Calculations on an orthorhombic Ru3GaAl2(0 1 0) slab (Cmmm) (12.6 Å thick film) with PBEsol yield a surface energy of 2.59 J/m2.
Calculations on a trigonal InSnSb(11-20) slab (P3m1) (6.4 Å thick film) with PBEsol yield a surface energy of 0.42 J/m2.
With vdW-DF-C09, we obtain for an orthorhombic IrIn3(1 1 0) slab (Pnma) (11.1 Å thick film) (remark: doubtful: it includes the strain energy of another functional's geometry) a surface energy of 1.15 J/m2.
With r2SCAN+rVV10, we obtain for a hexagonal Nb2V3Al(10-10) slab (P63/mmc) (12.7 Å thick film) a surface energy of 2.87 J/m2.
Calculations on the (101) surface of Ti4FeRh (P4/mmm) (5.7 Å film) with r2SCAN yield a surface energy of 2.44 J/m2.
With PET-OMat-S (machine-learned potential), we obtain for the (010) surface of PbCd3Se2Te2 (Amm2) (15.1 Å film) a surface energy of 0.11 J/m2.
Calculations on the (001) surface of LaPtAl (Pnma) (11.7 Å film) with PBEsol yield a surface energy of 1.40 J/m2.
With HSE06, we obtain for the (110) surface of Sc2RuNi (Fm-3m) (8.9 Å film) (remark: doubtful: it includes the strain energy of another functional's geometry) a surface energy of 1.88 J/m2.
Calculations on a tetragonal BaPdP(1 0 0) slab (I41md) (10.9 Å thick film) with MACE-MPA-0 (machine-learned potential) yield a surface energy of 0.79 J/m2.
Calculations on a monoclinic Sc2NO(0 0 1) slab (C2/c) (4.4 Å thick film) with MACE-MPA-0 (machine-learned potential) yield a surface energy of 1.00 J/m2.
With MACE-MPA-0 (machine-learned potential), we obtain for a tetragonal Ta2TiO6(0 0 1) slab (P42/mnm) (8.9 Å thick film) a surface energy of 1.16 J/m2.
Calculations on a cubic KBaSb(1 1 0) slab (F-43m) (8.6 Å thick film) with r2SCAN yield a surface energy of 0.38 J/m2.
With EAM (force field), we obtain for the (110) surface of TiMo8 (I4/mmm) (13.3 Å film) a surface energy of 2.21 J/m2.
Calculations on the (101) surface of CaLa4Zn5 (P4/mmm) (10.8 Å film) with HSE06 (remark: doubtful: it includes the strain energy of another functional's geometry) yield a surface energy of 1.00 J/m2.
With SOGGA, we obtain for an orthorhombic MgGaNO(1 0 0) slab (Pca21) (14.0 Å thick film) (remark: doubtful: it includes the strain energy of another functional's geometry) a surface energy of 1.61 J/m2.
With r2SCAN, we obtain for a rhombohedral Ti2VMo2(0001) slab (R-3m) (18.0 Å thick film) a surface energy of 2.47 J/m2.